Simulation summary

Within PBE (216 sites), VV⁰ in 3C-SiC with back Sn at (+0.4, −0.6, −0.2)% strain is found to have a zero-field splitting D of 946.1 MHz, a contact coupling a of ¹³C at C1 of 78.9 MHz and a dipolar coupling b of ¹³C at C1 of 19.2 MHz.
VV⁰ in 3C-SiC with back Sn at (−2, −1.1, −2)% strain was studied in PBE spin-spin tensor, where its zero-field splitting D equals 1669 MHz and its rhombic splitting E equals 76.6 MHz.